DFT results

[GFN1-xTB (tight binding)] AgCuI2 (P-4m2) (remark: doubtful: the cell and its end members may not have kept one structure): energy of mixing from CuI and AgI in the F-43m structure = -8.269 meV/atom